First-principles data

KV(HPO3)2 in Cmc21, neutral K vacancy, K-rich by r2SCAN+U => defect formation energy 4.0 eV
zinc-blende BeTe, neutral Be-site vacancy (VBe), in the beryllium-rich limit by r²SCAN => defect formation energy 2.5 eV
Sr3P3N7 in #13, neutral Sr-site vacancy (VSr), in the strontium-rich limit, 2e position at fractional coordinates 0, 0.04, 0.25 by r²SCAN => defect formation energy 6.5 eV
MnSc2Se4 in Fd-3m, neutral Mn vacancy, Mn-rich by r²SCAN => defect formation energy 3.2 eV
Ba2VSi2O8 in P4bm, neutral Ba vacancy, Ba-rich by r2SCAN+U => defect formation energy 7.4 eV
YbOCl in R-3m, neutral Yb vacancy, Yb-rich by r2SCAN+rVV10 => defect formation energy 12.9 eV
Sr3Sn5S12 in #230, neutral Sr-site vacancy (VSr), in the strontium-rich limit by r2SCAN+rVV10 => defect formation energy 5.9 eV
monoclinic ZnMoO4, neutral O-site vacancy (VO), Wyckoff position 4g (0.28, 0.39, 0.06), O-rich limit by r²SCAN => defect formation energy 4.4 eV